First-principles data

Calculations on monoclinic TiVNi2Si3Ge (C2/m, no. 12) with DFT (LDA) (remark: doubtful: it includes the strain energy of another functional's geometry) yield a formation energy referenced to the I4/mmm phases of TiVNi2Si4 and TiVNi2Ge4 of 15.94 meV/atom. Calculations on La4Al3InSe8 (Cm) with DFT-HSE06 yield an avg. NN distance (In) of 2.620 Å and an avg. NN distance (Al) of 2.458 Å. With LDA (VWN), we obtain for a Ti atom occupying a Sb lattice site (TiSb) (site 1 of 2) in rhombohedral GST-124 (R3m, no. 160) (1 out of 8) a total spin magnetic moment of the cell of 1 μB and a largest on-site spin moment of 0.790 μB. With DFT-PBEsol, we obtain for the neutral Sb self-interstitial (Sb_i) in cubic Sn3Sb4 (P-43m, no. 215) (Sb-rich environment, 28 atoms per supercell) an energy of formation of 0.9 eV. With GAM, we obtain for a neutral Sn vacancy in a sheet of Sn2PtS6 (27-atom cell) an ionization potential (IP) of 5.5 eV. With DFT (LDA), we obtain for the orthorhombic Zr6C2O(0 1 0) surface (Pnnm, no. 58) (11.3 Å thick) a mean density of states in a window of roughly ±0.2 eV centred on E_F of 0.898 states/eV per atom. Calculations on the tetragonal Ti4CrN5(1 1 0) surface (I4/mmm, no. 139) (8.4 Å thick) with PBEsol+DMFT (remark: not the ground state) yield a largest paramagnetic-state d-shell local moment at long times of 3.684 μB and a largest instantaneous d-shell magnetic moment of 3.817 μB. With SevenNet-0 (machine-learned potential), we obtain for trigonal TiNbFe4 (P-3m1, no. 164) a heat of formation of -0.3 eV atom⁻¹. Calculations on rhombohedral strontium hexafluorogermanate (R-3m, no. 166) with DFT-PBEsol yield a lowest Γ-point phonon frequency excluding acoustic modes (imaginary reported as negative) of 24.06 cm-1. Calculations on a K atom occupying a Cs lattice site (KCs) in tetragonal CsAgCl3 (I4/mmm, no. 139) (1 out of 6) with DFT-PBEsol yield a mean density of states in a window of roughly ±0.4 eV centred on E_F of 0.214 states/eV per atom. With rMS-RPBEl, we obtain for a neutral Te monovacancy (VTe) (next to 4 Cd) in monoclinic Cd2Hg3Se2Te3 (Cm, no. 8) (30-atom simulation cell, with respect to the elemental phases) an energy of formation of 2.4 eV. Calculations on triclinic In4Hf2SnO12 (P1, no. 1) with r2SCAN+rVV10 yield a median photon energy of the optical transitions of 8.937 eV. With DFT-HSE06, we obtain for trigonal Ta2NbSiC4 (P3m1, no. 156) a mean density of states in a window of roughly ±0.4 eV centred on E_F of 0.331 states/eV per atom. Calculations on P substituting for Te (site 2 of 2) in Cu2CdSnSTe3 (Cm) (1 in 12) with DFT-PBEsol yield a mean density of states in a window of roughly ±0.4 eV centred on E_F of 0.290 states/eV per atom. Calculations on the monoclinic SrNi2In2(0 0 1) surface (C2/m, no. 12) (9.6 Å thick) with MACE-MPA-0 (machine-learned potential) yield a surface energy of 0.8 J/m2. Calculations on monoclinic Ba2AgCu (P2_1/m, no. 11) with PET-OMAD-S (machine-learned potential) yield a lowest Γ-point phonon frequency excluding acoustic modes (imaginary reported as negative) of 48.26 cm-1. Calculations on a neutral Ge vacancy (site 6 of 11) in Sn4Ge11Si (P3m1) (48-atom cell) with BEEF-vdW yield a mean density of states in a window of roughly ±0.4 eV centred on E_F of 0.173 states/eV per atom. With PET-MAD-S 1.6 (machine-learned potential), we obtain for a neutral B interstitial in Rh8Pd (I4/mmm) (27-atom cell, Rh-rich) an energy of formation of -0.2 eV. Calculations on a neutral Hf antisite on the Al site (HfAl) in rhombohedral Hf2IrAl3 (R-3m, no. 166) (24 atoms per supercell) with DFT (LDA) yield a mean density of states in a window of roughly ±0.4 eV centred on E_F of 0.716 states/eV per atom. With DFT-r2SCAN, we obtain for the tetragonal IrCu(0 0 1) surface (P4/nmm, no. 129) (14.0 Å thick) a surface energy of 3.6 J/m2. Calculations on a Lu atom occupying an Y lattice site (LuY) (17-fold site) in tetragonal YSi3 (I4/mmm, no. 139) (1 out of 8) with PBEsol+SOC yield a substitution energy E_sub of 0.3 eV. Calculations on a two-dimensional (2D) nanosheet of Bi2Sb2Se3Te3 with HISS yield an ionization potential (IP) of 5.9 eV. Calculations on rhombohedral WSiC2 (R3m, no. 160) with DFT-r2SCAN yield a unit cell dimension a of 3.101 Å, a unit cell dimension c of 16.77 Å, a density ρ of 8.415 g/cc, a mean nearest-neighbour distance of 1.931 Å and a minimum distance between any two atoms of 1.870 Å. Calculations on cubic BaCuAs (P2_13, no. 198) with AM05 (remark: doubtful: it includes the strain energy of another functional's geometry) yield a heat of formation of -0.7 eV atom⁻¹.